Simulation summary

Compound & System & Method & Remark & Result \\
\hline
gaseous AlH(CH3S)(CH3) & - & ωB97X-D3(BJ) & - & dipole moment μ 1.02 D \\
gaseous [InF3]2 & name: indium trifluoride dimer & G0W0@ωB97X-D3(BJ)//ωB97X-D3(BJ) & not checked against measurements & binding energy of the occupied level numbered 2 from the HOMO, degenerate sets counted once 15.0 eV; binding energy of the occupied level numbered 3 from the HOMO, degenerate sets counted once 15.3 eV; binding energy of the occupied level numbered 4 from the HOMO, degenerate sets counted once 15.6 eV; binding energy of the occupied level numbered 5 from the HOMO, degenerate sets counted once 15.9 eV; binding energy of the occupied level numbered 6 from the HOMO, degenerate sets counted once 16.0 eV; binding energy of the occupied level numbered 7 from the HOMO, degenerate sets counted once 16.3 eV \\